Computed values

## Sb4Se5S, sheet
PBE+D3 results
electron affinity: 4.7 eV

## Al₄As₂PSb (R3m), Ge atom occupying a Sb lattice site, 1/4 substitution
PBE results
remark: doubtful: the moment doesn't fit the electron count, so bands are partly filled on this k-mesh
net spin moment of the cell: 0.556 μB
largest spin moment on one atom: 0.156 μB

## AlAs, film, in (101̄0) orientation,, with a thickness of about 14 Å
HSE06@PBE results
calculated smallest direct gap: 2.367 eV

## SnSb, (001) film, about 9 Å thick
PBEsol results
work function: 4.3 eV

## Mo6IrPt (Pm-3), neutral Mo vacancy, 32-atom cell, from the pure elements
SevenNet-0 (machine-learned potential) results
defect formation energy: 2.0 eV

## GeSSeSn (R3m)
PET-OMat-S (machine-learned potential) results
volume: 25 Å³ per atom

## TiV₂W (Fm3̄m)
WC results
density of states within about 0.2 eV of the Fermi level: 1.682 states/eV per atom
mean Fermi velocity: 3.772 10⁵ m/s

## NbS₃SeW (P3m1), neutral S monovacancy (site 1 of 3), supercell of 24 atoms
PBE+D3(BJ) results
mean outward shift of the defect site's first shell of neighbours: -0.042 Å
largest shift of a host atom: 0.046 Å

## S₄TeZn₅ (I4̄m2)
Stillinger-Weber (force field) results
volume: 22 Å³ per atom

## Se₄SnTa (P3̄m1), neutral Se antisite on the Sn site, supercell of 24 atoms
r2SCAN+rVV10 results
density of states within about 0.4 eV of the Fermi level: 0.295 states/eV per atom

## Hf2CN (R-3m), neutral C-on-N antisite, 28-atom cell, from the pure elements
r2SCAN results
defect formation energy: 1.7 eV

## InS (P6̄m2), freestanding sheet, 1-layer
LDA results
ionization potential: 6.6 eV

## AsCd₂Cl (P3m1)
PET-MAD-S 1.6 (machine-learned potential) results
remark: without LO-TO splitting
top optical phonon: 222 cm⁻¹

## ZnSiN2 (R3m), (11-20) surface, 7.6 Å film
PET-MAD-S 1.6+D3(BJ) (machine-learned potential) results
surface energy: 1.5 J/m²

## PtSSe₃Sn (P3m1), Br atom occupying a S lattice site, 1/4 substitution
r2SCAN+D3(BJ) results
lattice constant a: 3.751 Å
lattice constant c: 11.70 Å
mean distance from the doped site to its 3 nearest neighbours: 2.879 Å
change in volume per atom: 2.889 %

## Pb2SeS (P4/mmm)
r2SCAN results
volume: 28 Å³ per atom

## Ge₂Si₂TiZr (C2), Cu atom occupying a Si lattice site (14-fold site), 1/12 substitution
PET-OMat-S (machine-learned potential) results
substitution energy: 1.1 eV

## Pd2PtNi5 (P4/mmm)
r2SCAN results
density of states within about 0.4 eV of the Fermi level: 1.132 states/eV per atom
spin polarisation near the Fermi level: -72.73 %
largest spin moment on one atom: 0.936 μB

## CdMoO₆Te (P4̄2₁m)
PBE+D3(BJ) results
hole mass (harmonic mean over directions): 1.823 m_e

## AgAlCl₆Cs₂ (Fm3̄m), neutral Ag monovacancy, supercell of 40 atoms
PBE+D3(BJ) results
remark: doubtful
net spin moment of the cell: 0.006 μB
largest spin moment on one atom: 0.000 μB

## Fe₂O₃(0001) surface (R3̄c), slab thickness = 8.8 Å
rigid-ion Morse (force field) results
surface energy: 3.7 J/m²
expt.: Fe2O3 (haematite, R-3c): mean surface energy 1.357 J/m² (surface free energy in vacuo)

## Ag2CO3 (P21/m), (001) surface, 10.0 Å film
LAK results
remark: doubtful: it includes the strain energy of another functional's geometry
surface energy: 0.5 J/m²

## MgO₂Sn (Pm), In atom occupying a Mg lattice site (site 2 of 3), 1/6 substitution
PBEsol+D3(BJ) results
net spin moment of the cell: 0.914 μB
largest spin moment on one atom: 0.329 μB

## Li5TaO5 (C2/m), F substituting for O (site 2 of 3), 10% F
PBE results
largest spin moment on one atom: 0.186 μB

## HfZrCN (P4/mmm)
PBE results
density of states within about 0.2 eV of the Fermi level: 0.231 states/eV per atom
mean Fermi velocity: 8.666 10⁵ m/s

## AlGa₂P₃(112̄0) surface (P3m1), slab thickness = 5.8 Å
PBEsol results
ionization potential: 5.6 eV

## Ba₄FeO₁₂Ta₂Ti (I4/mmm)
WC results
density of states within about 0.4 eV of the Fermi level: 0.173 states/eV per atom
spin polarisation near the Fermi level: -85.22 %
largest spin moment on one atom: 3.533 μB

## Al₂GaIn₃N₆ (P1), neutral N self-interstitial, supercell of 24 atoms
r2SCAN+D4 results
net spin moment of the cell: 1 μB
largest spin moment on one atom: 0.402 μB

## GaMnNi₂(100) surface (I4/mmm), slab thickness = 7.5 Å
PBE results
remark: doubtful: it includes the strain energy of another functional's geometry
surface energy: 2.0 J/m²

## alpha-MoNa₂O₄, Ta atom occupying a Mo lattice site, 1/8 substitution
SCAN results
remark: doubtful: it includes the strain energy of another functional's geometry
substitution energy: 0.6 eV

## C54-Si₂Ti(100) surface, slab thickness = 9.5 Å
PBEsol results
mean distance to the nearest neighbour: 2.469 Å
distance between the film's outermost nuclei: 8.269 Å
shortest distance between two atoms: 2.410 Å

## Mg2Zn2SeTe3 (Pm)
PBEsol results
mean distance from Zn to its 4 nearest neighbours: 2.614 Å